Calculated properties

compound; symmetry; case; theory; M_tot per cell [μ_B]; largest local magnetic moment (spin contribution) [μ_B]
La3FeAl2O9; P-3m1; neutral La vacancy (site 1 of 2), 45-atom cell; DFT (PBEsol); 6; 1.593